## initially bare 4H-SiC(11-20) after adsorption of 7.5 H per nm², surface area of 1.07 nm² per cell
r²SCAN+rVV10 results
remark: from a provisional projection
mean ICOHP for H-C pairs where the added H binds to 1 C: -7.99 eV
average H–C ICOBI of added H atoms coordinated to 1 C: 0.90